At the r²SCAN+U level, F₇KNi₂Rb₂ in I4/mmm, #139 (T = 300 K) shows a lattice thermal conductivity of 2.6 W/(m K), an isotopically pure lattice thermal conductivity of 2.6 W/(m K), a lattice thermal conductivity in 100 nm grains of 2.0 W/(m K), a lattice thermal diffusivity of 1.0 mm²/s, an isochoric heat capacity of 2.50 MJ/(m³ K) and a heat capacity weighted anharmonic linewidth percent of frequency of 3.8.

At the r²SCAN+rVV10 level, MnPS₃ in C2/m, #12 (T = 600 K) shows a lattice thermal conductivity of 2.4 W/(m K), an isotopically pure lattice thermal conductivity of 2.4 W/(m K), a lattice thermal conductivity in 100 nm grains of 1.8 W/(m K), a lattice thermal diffusivity of 1.2 mm²/s, an isochoric heat capacity of 1.94 MJ/(m³ K) and a heat capacity weighted anharmonic linewidth percent of frequency of 4.4.